DFT results

Calculations on Al<sub>2</sub>CNZr<sub>4</sub> (space group P-3m1) (biaxial ε<sub>∥</sub> = +2.4%, (0001) plane) with revPBE yield a density of states N(E) averaged over approximately E<sub>F</sub> ± 0.2 eV of 0.317 states/eV per atom.
Calculations on Co<sub>3</sub>Ge<sub>2</sub>Nb<sub>3</sub>Si (space group P-62m) with r²SCAN yield a density of states N(E) averaged over approximately E<sub>F</sub> ± 0.2 eV of 0.647 states/eV per atom, a near-E<sub>F</sub> spin polarization of 13.10 % and a largest single-site spin moment (m<sub>max</sub>) of 0.761 μB.
Calculations on zinc-blende tantalum monocarbide with GGA-PBEsol yield a density of states N(E) averaged over approximately E<sub>F</sub> ± 0.2 eV of 0.359 states/eV per atom and a Fermi velocity averaged over the Fermi surface of 6.966 10⁵ m/s.
With GGA-PBEsol, we obtain for PbSeTeZn (space group R3m) (cell parameters taken from CaZnSeTe) a density of states N(E) averaged over approximately E<sub>F</sub> ± 0.2 eV of 0.120 states/eV per atom.
Calculations on AlIn<sub>3</sub>N<sub>2</sub>Sb<sub>2</sub> (space group Cmm2) (under 1 GPa pressure) with r²SCAN yield a density of states N(E) averaged over approximately E<sub>F</sub> ± 0.2 eV of 0.243 states/eV per atom.
With r²SCAN, we obtain for AgSn3 (space group Pm-3m) (+4.5% shear strain between [001] and [110]) (remark: doubtful) a density of states N(E) averaged over approximately E<sub>F</sub> ± 0.2 eV of 0.361 states/eV per atom and a strain-induced change in total energy of 2.480 meV/atom.
Calculations on AuCuNi<sub>4</sub>Sn<sub>2</sub> (space group R-3m) ((0001) in-plane biaxial strain of +4.5%, no out-of-plane cell relaxation) with r²SCAN yield a density of states N(E) averaged over approximately E<sub>F</sub> ± 0.2 eV of 0.547 states/eV per atom.
Calculations on C<sub>4</sub>Nb<sub>3</sub>Ti<sub>3</sub> (space group P-3m1) (under 5 GPa pressure) with GGA-PBE yield a density of states N(E) averaged over approximately E<sub>F</sub> ± 0.2 eV of 0.417 states/eV per atom.
Calculations on bcc iron (space group Im-3m) with GGA-PBE yield a density of states N(E) averaged over approximately E<sub>F</sub> ± 0.2 eV of 0.957 states/eV per atom, a Fermi velocity averaged over the Fermi surface of 3.896 10⁵ m/s, a near-E<sub>F</sub> spin polarization of 46.26 %, a Voigt–Reuss–Hill shear modulus of 82.31 GPa, a Young's modulus (Voigt–Reuss–Hill average) of 215.4 GPa and a C<sub>11</sub> of 271.8 GPa. When Fe (Im-3m) is measured, the shear modulus is 82 GPa (polycrystal, electrolytic), the Young's modulus is 197 GPa (bcc) and the C11 is 237 GPa (α, bcc, single crystal, 298 K).
Calculations on GeSn (space group Imm2) (+3.6% strain along [010], no Poisson relaxation) with GGA-PBEsol yield a density of states N(E) averaged over approximately E<sub>F</sub> ± 0.2 eV of 0.113 states/eV per atom, a strain-induced change in total energy of 9.615 meV/atom and a uniaxial stress (tension positive) of 3.005 GPa.
Calculations on AlZr<sub>2</sub> (space group I4/mcm) (biaxial ε<sub>∥</sub> = -1%, (001) plane) with GGA-PBE yield a density of states N(E) averaged over approximately E<sub>F</sub> ± 0.2 eV of 1.079 states/eV per atom.
With GGA-PBE, we obtain for a 2D sheet of SSe<sub>3</sub>Ti<sub>2</sub> a density of states N(E) averaged over approximately E<sub>F</sub> ± 0.2 eV of 0.220 states/eV per atom.